Calculated properties

* Sr single atom + V_S(top) in free-standing 1T-HfS$_2$ monolayer: r2SCAN+rVV10 (remark: not checked against measurements; the path didn't fully converge; assumes that the spin changes freely) top-to-bottom penetration barrier (E$_b$) from the as-landed adsorbed state 3.51 eV, bottom-to-top penetration barrier (E$_b$) from the as-landed adsorbed state 3.05 eV
* the reactant complex of the gas-phase insertion TiBr4 + SiHCl → Ti(SiHBrCl)Br3, singlet: ωB97X-D3(BJ) entropy change from the isolated reactants at 298 K and 1 bar -153.0 J/(mol K), d(Ti–H) of the additional bond between the reactants 1.90 angstrom, Ti-H MBO (additional reactant–reactant bond) 0.36, net Hirshfeld charge on the first reactant moiety 0.06 e
* bare InAs(110), etch step CH3Cl(g) → CH3 (on 1 As) + Cl (on 1 In) (CH3Cl breaking its C-Cl bond), 1.57 nm² cell: r2SCAN+rVV10 chlorine–carbon separation in the transition state for the bond that breaks 2.20 angstrom, lower bound on the magnitude of the TS imaginary frequency 415 cm⁻¹
* intermediate in the gas-phase ligand-exchange reaction SnCl$_2$ + Al(C$_2$H$_5$)$_3$ → Sn(C$_2$H$_5$)Cl + Al(C$_2$H$_5$)$_2$Cl, spin multiplicity 1, containing both the breaking and the forming bonds: ωB97X-D3(BJ) r(Sn–Cl) of the scissile bond 2.58 angstrom, Mayer bond order for the tin–chlorine bond that undergoes cleavage in the reaction 0.52, r(Al–C) of the scissile bond 2.18 angstrom, Mayer bond order for the aluminum–carbon bond that undergoes cleavage in the reaction 0.52, Sn-C internuclear distance for the bond formed in going from reactants to products 2.39 angstrom, MBO of the Sn–C bond that forms in the reaction 0.54